Calculated properties

When defect complex V_O + 2 H near the heterointerface of an amorphous Al$_2$O$_3$ film on amorphous SiO$_2$ (distance from interface 1 into the amorphous SiO$_2$: 0.5 Å) is calculated with DFT-r2SCAN (remark: one site in one model; includes a wider rearrangement of the stack; the same calculation in HSE06 missed its lab check), the (+2/0) charge transition level above the VBM of amorphous Al$_2$O$_3$ is 1.93 eV.